Calculated properties

* orthorhombic LaRhPdAu intermetallic (space group No. 47): r²SCAN mean Bader basin volume (La) 17.9 Å³, mean Bader basin volume (Rh) 18.6 Å³, mean Bader basin volume (Pd) 18.0 Å³, mean Bader basin volume (Au) 20.7 Å³
* tetragonal sodium lanthanum yttrium fluoride (Na2LaYF8) (space group No. 119): r2SCAN + spin-orbit coupling valence spin splitting 0.00 meV, conduction spin splitting 5 meV
* Tl2PbCr2O8 (space group R-3m): r²SCAN energy above hull 0.0 meV/atom, cohesive energy 4.47 eV/atom, density 6.80 g/cm³, formation energy with spin-orbit coupling -1.593 eV/atom
* rhombohedral La8AsTe4S3 (space group No. 166): r2SCAN+rVV10 reflectance (450 nm) 22 %, reflectance (550 nm) 16 %, reflectance (633 nm) 17 %, reflectance (650 nm) 22 %
* natrochalcite (NaCu2H3S2O10): r2SCAN+U mean spins with what they induce (Cu) 1 μB
* orthorhombic CaPdZn2Ga intermetallic (space group No. 44): r²SCAN energy of formation -0.48 eV/atom
* Fe2Pd3Ag (space group P4/mmm): r²SCAN net moment 1.21 μB/atom
* monoclinic calcium zinc antimonide (Ca3Zn2Sb4) (space group No. 12): r2SCAN+rVV10 unscreened plasma energy of free electrons 1.81 eV, least unscreened plasma energy over polarisations 0.87 eV, lowest plasmon 13.72 eV, sunlight absorbed by an opaque piece 62 %, daylight through a 10 nm film 29 %, width of hyperbolic range 0.29 eV
* monoclinic FeTeSe (space group No. 10): r²SCAN log moment slope with log volume 0.55, hydrostatic bulk modulus 43.9 GPa
* orthorhombic RbGe2Cl5 (space group No. 63): r2SCAN+rVV10 mean electron mass 0.29 m_e
* tetragonal Ca2CuO2Cl2 (space group No. 139): r2SCAN+U net moment 0.00 μB/atom
* perovskite CaNbO3: r²SCAN mean Bader charge (Ca) 1.60 e, mean Bader charge (Nb) 2.48 e, mean Bader charge (O) -1.36 e